Simulation summary

crystal, symmetry, theory, result
AlIn₂Pt₃Zr₃, "Amm2, no. 38", DFT-r2SCAN, absolute value of eQV_zz/h at the aluminum nucleus 1.64 MHz; highest nuclear quadrupole resonance frequency of aluminum 0.491 MHz
InAg₃Mg, "P2₁/c, no. 14", DFT-r2SCAN, absolute value of eQV_zz/h at the indium nucleus 109 MHz; highest nuclear quadrupole resonance frequency of indium 16.9 MHz
IrNi₂ScB, "P4/mmm, no. 123", DFT-r2SCAN, absolute value of eQV_zz/h at the nickel nucleus 8.29 MHz; highest nuclear quadrupole resonance frequency of nickel 4.20 MHz; main component V_zz of the EFG tensor at B -0.49 ×10²¹ V/m²; (V_xx − V_yy)/V_zz at the B site 0.00; absolute value of eQV_zz/h at the boron nucleus 0.480 MHz; highest nuclear quadrupole resonance frequency of boron 0.240 MHz
GaZrSb, "Fdd2, no. 43", DFT-r2SCAN, absolute value of eQV_zz/h at the gallium nucleus 29.8 MHz; highest nuclear quadrupole resonance frequency of gallium 16.0 MHz; main component V_zz of the EFG tensor at Sb -18.5 ×10²¹ V/m²; (V_xx − V_yy)/V_zz at the Sb site 0.54; absolute value of eQV_zz/h at the antimony nucleus 243 MHz; highest nuclear quadrupole resonance frequency of antimony 69.2 MHz
Rh3GeBi2, Cmc21, DFT-r2SCAN, absolute value of eQV_zz/h at the bismuth nucleus 466 MHz; highest nuclear quadrupole resonance frequency of bismuth 75.0 MHz
Zn₃CuRh₂Hf₃, "P6̄2m, no. 189", DFT-r2SCAN, absolute value of eQV_zz/h at the zinc nucleus 6.54 MHz; highest nuclear quadrupole resonance frequency of zinc 1.77 MHz
Zn₂NiV, "P4/mmm, no. 123", DFT-r2SCAN, absolute value of eQV_zz/h at the nickel nucleus 8.87 MHz; highest nuclear quadrupole resonance frequency of nickel 4.44 MHz; main component V_zz of the EFG tensor at Zn -3.35 ×10²¹ V/m²; (V_xx − V_yy)/V_zz at the Zn site 0.00; absolute value of eQV_zz/h at the zinc nucleus 9.88 MHz; highest nuclear quadrupole resonance frequency of zinc 2.96 MHz
BiCdSrI, "R3̄m, no. 166", r2SCAN+rVV10, absolute value of eQV_zz/h at the iodine nucleus 53.6 MHz; highest nuclear quadrupole resonance frequency of iodine 16.1 MHz